{"formula": "Cd1 Hf3 O8 Rb2", "sg": "R3m, No. 160", "xc": "r2SCAN", "density of states effective mass for electrons [m_0]": 0.47, "effective density of states in the conduction band at 300 K [per cm³]": 8.2e+18, "energy difference between the first and second conduction bands [eV]": 0.73, "mh* [m_0]": 1.8, "hole density-of-states effective mass [m_0]": 4.4, "effective density of states for holes at T = 300 K [per cm³]": 2.3e+20}
{"formula": "Y3AgGeS7", "sg": "P63", "xc": "r2SCAN", "effective hole mass parallel to the ab plane [m_0]": 0.75, "mh* (∥ c) [m_0]": 2.7}
{"formula": "Cs3 Mo1 O8 Re1", "sg": "R3m, No. 160", "xc": "r2SCAN", "valence-band separation Ev1 − Ev2 [eV]": 0.00}
{"formula": "Mo5 Si2 V1", "sg": "P-4m2, No. 115", "xc": "r2SCAN", "free-carrier plasma frequency [eV]": 5.16, "rms electron group velocity at EF [×10⁵ m/s]": 5.53, "bulk resistivity × electron mean free path [×10⁻¹⁶ Ω m²]": 10.4, "plasma frequency along the direction where it is lowest [eV]": 4.95, "Drude plasma energy (maximum over directions) [eV]": 5.27, "ρ0λ along the best axis [×10⁻¹⁶ Ω m²]": 10.1}
{"formula": "Al2 Sn1 Ti3", "sg": "Cmmm, No. 65", "xc": "r2SCAN", "normalized volume derivative of the magnetic moment, (V/M)(dM/dV)": 7.11, "bulk modulus under hydrostatic loading [GPa]": 113}
{"formula": "B1 Mn2 W1", "sg": "Cmcm, No. 63", "xc": "r2SCAN", "5d-projected local density of states at the Fermi level per eV per tungsten atom": 0.43, "3d-projected local density of states at the Fermi level per eV per manganese atom": 0.62, "2p-projected local density of states at the Fermi level per eV per boron atom": 0.070}
{"formula": "Cu1 Na1 Te2 Tl2", "sg": "Ibam, No. 72", "xc": "r²SCAN+rVV10", "cell volume per atom [A^3/atom]": 28.7}
{"formula": "Cu1 O7 Rb4 Si2", "sg": "P-1, No. 2", "xc": "r2SCAN", "ratio of bulk to shear moduli (K/G)": 2.20, "P-wave velocity VP [km/s]": 4.05, "transverse sound velocity [km/s]": 2.16, "Debye sound velocity vD [km/s]": 2.41, "θD [K]": 271, "minimum phonon thermal conductivity [W m⁻¹ K⁻¹]": 0.66}
{"formula": "Cl3 Eu1 O12", "sg": "P63/m, No. 176", "xc": "r2SCAN", "effective hole mass parallel to the ab plane [m_0]": 38, "mh* (∥ c) [m_0]": 16}
{"formula": "Rh1 V4 W1", "sg": "C2/m, No. 12", "xc": "r2SCAN", "cell volume per atom [A^3/atom]": 13.7}
{"formula": "Ag5 Te6", "sg": "C2/m, No. 12", "xc": "r²SCAN+rVV10", "T_lum (film thickness 10 nm) [%]": 62, "bandwidth of hyperbolic dispersion [eV]": 0.00, "mean imaginary dielectric constant ε₂ due to interband transitions at wavelengths of 800 to 2500 nm": 47}
{"formula": "As1 Ga1 Pd6 Sr2", "sg": "R-3m, No. 166", "xc": "r2SCAN", "number of electrons in occupied 4d states per Pd atom": 9.4, "centre of gravity of the occupied Pd 4d states with respect to the Fermi energy [eV]": -2.56, "number of electrons in occupied 4s states per Ga atom": 1.2, "centre of gravity of the occupied Ga 4s states with respect to the Fermi energy [eV]": -6.84, "number of electrons in occupied 4p states per Ga atom": 2.3, "centre of gravity of the occupied Ga 4p states with respect to the Fermi energy [eV]": -2.56}